First-principles data

PET-OMat-S (machine-learned potential) gives Ni5InSn2 [Cmmm] a formation energy referenced to the Cmmm phases of Ni5In3 and Ni5Sn3 of -0.128 meV atom⁻¹.